Within rev-vdW-DF2, La4Pt2CuAg5 in Fmm2 (remark: doubtful: it includes the strain energy of another functional's geometry) is found to have an excess enthalpy over a mechanical mixture of Pmm2 La2PtCu3 and Pmm2 La2PtAg3 of 15.18 meV per atom.
La4Pt2Cu5Ag in Fmm2 was studied in PET-OMat-S (machine-learned potential) (remark: doubtful: the cell and its end members may not have kept one structure), where its excess enthalpy over a mechanical mixture of Pmm2 La2PtCu3 and Pmm2 La2PtAg3 equals 1.682 meV per atom.